Fe-Cu compound Fe3Cu [I4/mmm]
functional: r²SCAN+SOC
net magnetic moment μ: 2.1 μB/atom

tin zirconium chloride (SnZrCl6) [R-3]
functional: CAM-B3LYP
computed VBM–CBM gap: 6.2 eV

Ti-Ta-Mo compound TiTa2Mo [F-43m]
functional: PBEsol
DOS within ~0.2 eV of EF: 1.456 states/eV per atom
Fermi velocity averaged over the Fermi surface: 4.673 10⁵ m/s
Hill shear modulus: 51.83 GPa
Young's modulus (Voigt–Reuss–Hill average): 142.9 GPa
elastic tensor component C11: 271.3 GPa
elastic tensor component C12: 159.0 GPa

Hf3TiCN3 [Pmm2], on the lattice of Hf3ZrCN3
functional: HISS
computed VBM–CBM gap: 0.0 eV

Pt2RhCu5 [I4/mmm]
functional: r2SCAN
volumetric mass density: 13.10 g/cm^3
mean nearest-neighbour distance: 2.602 Å
unit-cell parameter a: 5.381 Å
c: 7.098 Å
mean distance d_avg of the 12 nearest atoms from the Rh site: 2.631 Å

Cd4HgSeTe4 [R3m]
functional: Stillinger-Weber (force field)
elastic tensor component C44: 18.27 GPa
Poisson's ratio from the Hill-averaged bulk and shear moduli: 0.303
polycrystalline longitudinal sound velocity: 3.365 km/s
transverse sound velocity vt of the polycrystalline aggregate: 1.789 km/s
Debye characteristic temperature from elastic data: 186.3 K

CsKH2I4 [I422], on the lattice of CsRbH2I4
functional: r2SCAN
lowest ω_opt(Γ) (< 0 if imaginary): 15.63 cm-1
orientationally averaged electronic relative permittivity εr,∞: 3.083
directionally averaged long-wavelength refractive index: 1.756
birefringence (ne − no): -0.233

Na3Ba3P2Sb [P-62m]
functional: r2SCAN
unit-cell parameter a: 8.116 Å
c: 4.809 Å
volumetric mass density: 4.024 g/cm^3
mean nearest-neighbour distance: 3.201 Å
mean Ba–neighbor distance (15 nearest neighbors): 3.757 Å

Ca-Lu-Ru compound CaLu2Ru [P4/mmm], on the lattice of CaY2Ru
functional: HSE06
DOS within ~0.2 eV of EF: 0.434 states/eV per atom

Ba-Au-In compound Ba2AuIn3 [Cm], -1.5% biaxial strain in the (001) plane
functional: HSE06
DOS within ~0.2 eV of EF: 0.562 states/eV per atom
strain energy Es: 3.510 meV/atom
average of the two in-plane principal stresses (tension taken as positive): -1.170 GPa

Pt2Au [I4/mmm], on the lattice of Pt2Pd
functional: r2SCAN
DOS within ~0.2 eV of EF: 1.115 states/eV per atom
Fermi velocity averaged over the Fermi surface: 4.062 10⁵ m/s
unscreened plasma energy averaged over polarisation directions: 6.847 eV
intraband plasma energy for polarisation parallel to the basal plane: 7.078 eV
ħω_p,c: 6.359 eV
direction-averaged ρλ: 6.131 10⁻¹⁶ Ω m²

titanium zirconium vanadium germanide (Ti2ZrVGe2) [P-4m2]
functional: PET-OMat-S (machine-learned potential)
elastic tensor component C44: 59.63 GPa
Poisson's ratio from the Hill-averaged bulk and shear moduli: 0.380

scandium indium oxide (ScInO3) [R-3]
functional: optB86b-vdW
computed VBM–CBM gap: 3.3 eV

Ir-Pb-Al compound Ir3Pb2Al [P4/mmm]
functional: PET-OMAD-S (machine-learned potential)
lowest ω_opt(Γ) (< 0 if imaginary): 25.69 cm-1

calcium tantalum niobium nitride (Ca4TaNbN6) [C2]
functional: vdW-DF3-opt1
average volume per atom: 15 Å3/atom

HfAuAg [I4mm]
functional: PET-OMat-S (machine-learned potential)
ΔHf: -0.3 eV/atom